First-principles data

- clean W(110) vs. a-Si3N4 bearing 4.3 NH2/nm² and 4.3 NH/nm², initial uptake of Mo(C6H6)2 after the inhibitor acetylacetone (enol) (100 Pa; a layer with a one-molecule gap in each cell wherever it stays), P_prec = 10 Pa: transition-state theory on r2SCAN+rVV10 (no better than guessing on published processes) (remark: this method missed its lab check on sticking probabilities; first steps on ideal surfaces, not a film's selectivity; one patch of a glass that a learned potential made; the limits are for a further step that takes 1 s or no time; the slab has a lower form; this approach missed its lab check on selectivity; uptake on Si3N4 may be too low; uptake on W(110) may be too high) lower bound on the orders of magnitude by which uptake is faster on W(110) than on Si3N4 at 150 °C 16.8, lower bound on the orders of magnitude by which uptake is faster on W(110) than on Si3N4 at 250 °C 14.5, lower bound on the orders of magnitude by which uptake is faster on W(110) than on Si3N4 at 350 °C 13.0, upper bound of log_10(r_W(110)/r_Si3N4), r = uptake rate, at 150 °C 20.4, upper bound of log_10(r_W(110)/r_Si3N4), r = uptake rate, at 250 °C 17.4, upper bound of log_10(r_W(110)/r_Si3N4), r = uptake rate, at 350 °C 15.2